Calculated properties

DFT-PBEsol run on Co₂ZnPb in Immm finished: net magnetization = 0.16 μ_B/atom
r2SCAN+D3(BJ) run on SiSSe in Ima2 finished: average volume per atom = 26.3 Å^3/atom
DFT-HSE06 run on BaLaCuSe₃ in Cmcm finished: calculated minimum direct band gap = 2.248 eV
r2SCAN+SOC run on Pt₂AuHg₃ in P4/mmm, pressurized to 3 GPa finished: density of states within about 0.2 eV of the Fermi energy = 0.302 states/eV per atom
DFT-PBEsol run on PtAu₂ in C2/m, uniaxially strained by +1.2% along [100] finished: average volume per atom = 16.3 Å^3/atom
DFT-r2SCAN run on ZrFe4Pd in F-43m finished: density of states within about 0.2 eV of the Fermi energy = 0.756 states/eV per atom, DOS spin polarization near E_F = -66.39 %, largest on-site spin moment = 2.678 μB
PET-MAD-S 1.6 (machine-learned potential) run on Ga3Al2N2Sb3 in I-4m2 finished: average volume per atom = 20.1 Å^3/atom
DFT-r2SCAN run on wurtzite Si₀.₅Ge₀.₅ in P6₃mc, +2.4% shear deformation between [112̄0] and [0001] finished: E(ε) − E(0) = 1.942 meV per atom, τ_shear = 1.217 GPa
HSE06+BSE run on Mg₂AsH in R3̄m, keeping the Mg₂PH lattice finished: refractive index at 589 nm including excitonic effects = 2.790
rVV10 run on ZrP₂O₆F₂ in P3̄m1, (0001) plane strained biaxially by +3% finished: calculated minimum direct band gap = 3.678 eV
AM05 run on W₂MoSnC₄ in P3m1 finished: density of states within about 0.2 eV of the Fermi energy = 0.314 states/eV per atom
DFT-HSE06 run on Ti₄WCo₅ in P4/mmm (remark: doubtful) finished: net magnetization = 0.56 μ_B/atom
r2SCAN+SOC run on TaWMo in Amm2 finished: average volume per atom = 16.4 Å^3/atom
PET-OMat-S (machine-learned potential) run on MgZrAuPd in F4̄3m finished: B_0 = 116 GPa
DFT-HSE06 run on ordered AlP₀.₅Sb₀.₅ in Pmc2₁ finished: calculated minimum direct band gap = 1.462 eV
LDA+SOC run on vanadyl molybdate (VMoO₅) in P4/n finished: net magnetization = 0.10 μ_B/atom